With TPSS, we obtain for tetragonal Ta4NbC5 [I4/mmm, tetragonal] (P = 8 GPa) a DOS within ~0.2 eV of EF of 0.313 states/eV per atom.
With GGA-PBEsol, we obtain for bct In a DOS within ~0.2 eV of EF of 0.445 states/eV per atom, an average Fermi velocity of 15.27 10⁵ m/s, a Hill-averaged Young's modulus of 13.18 GPa, a C11 of 49.43 GPa, a C12 of 40.10 GPa and a C13 of 43.22 GPa. Experiment gives it a Young's modulus of 11 GPa (face-centred tetragonal), a C11 of 45.2 GPa (tetragonal, single crystal), a C12 of 39.5 GPa (single crystal, 293 K) and a C13 of 41.51 GPa (tetragonal, single crystal, 300 K, adiabatic).
With GGA-PBEsol, we obtain for cubic Cs2TlNiF6 [Fm-3m, cubic] (P = 5 GPa) a DOS within ~0.2 eV of EF of 0.170 states/eV per atom, a spin polarization around the Fermi energy of 99.79 % and a highest spin moment of any atom of 1.037 μ_B.
Calculations on orthorhombic Mn2Co3Ni3 [Pmm2, orthorhombic] (strained +6.75% in shear between [100] and [001]) with GGA-PBEsol yield a DOS within ~0.2 eV of EF of 1.439 states/eV per atom, a spin polarization around the Fermi energy of 44.73 %, a highest spin moment of any atom of 2.439 μ_B, an E_strain of 26.18 meV/atom and a τ of 11.90 GPa.